Q: What does r²SCAN give for the (001) surface of MoPd12 [Im-3] (11.0 Å film)?
A: The work function is 4.92 eV.

Q: What does r²SCAN give for neutral Y on the Ga site (Y_Ga) in tetragonal LaYGa₂ [P4/mmm] (pure-element reservoirs, 32-atom supercell)?
A: The ΔEf is 1.79 eV.

Q: What does MGGAC give for the (112̄0) surface plane of rhombohedral Ca₂AuO₂Br [R3̄m] (d_slab = 3.8 Å)?
A: The E_vac − E_CBM is 1.31 eV.

Task: estimate the OFR2 result for rhombohedral Hf₄TaC₅ [R3̄m].
Answer: N(E) within ~0.4 eV of EF 0.196 states/eV per atom

Q: What does r²SCAN give for the (001) surface of Mg2Ni4C [I41/amd] (5.6 Å film)?
A: The work function is 4.11 eV.

Q: What does HSE give for the (101̄0) surface plane of rhombohedral Zr₆RuIn [R3̄] (d_slab = 4.7 Å)?
A: The calculated electronic band gap is 0.00 eV.

Q: What does HSE give for the (001) surface of IrRh [Pmmn] (10.8 Å film)?
A: The calculated electronic band gap is 0.00 eV.

Q: What does GAM give for a (112̄0) slab of Rb₃HCl₂ (approximately 9 Å thick, {110} in cubic notation, with cesium replacing the outermost rubidium)?
A: The valence band maximum below the vacuum level is 3.65 eV.